First-principles data

Ga$_5$NAs$_3$Sb (Cm), in the In$_5$NAs$_3$Sb lattice
functional: v2-sregTM
calculated bandgap energy: 0.00 eV

ScC2 (C2/c)
functional: HSE06
average volume per atom: 11.5 Å3/atom

cobalt iron silicide Co$_2$FeSi (P4$_2$/mmc)
functional: LDA
net spin moment: 1.18 μB/atom
lab value: Co2FeSi (Fm-3m): saturation moment per atom = 1.49 μB

rubidium gold sulfide RbAuS$_2$ (Cmcm)
functional: TPSS
remark: doubtful
hole effective mass (harmonic mean over directions): 1.271 m0

Ti5Se4 (I4/m), at 7.5 GPa
functional: r2SCAN+SOC
average DOS within approximately ±0.2 eV of the Fermi level: 0.637 states/eV per atom

TaZr$_3$C$_2$N$_2$ (R$\bar{3}$m)
functional: PET-OMat-S (machine-learned potential)
bulk modulus: 248 GPa

In-Zn compound In$_2$Zn$_5$ (R$\bar{3}$m)
functional: PET-OMAD-S (machine-learned potential)
C11: 88.38 GPa
C12: 50.52 GPa
C13: 42.54 GPa
C33: 52.87 GPa
C44: 2.72 GPa

NaAlS2 (R-3m)
functional: GGA-PBEsol
remark: doubtful: the cell is unstable against strain in DFT
C11: 100.6 GPa
C12: 28.84 GPa
C13: 16.13 GPa
C33: 176.6 GPa
C44: -24.00 GPa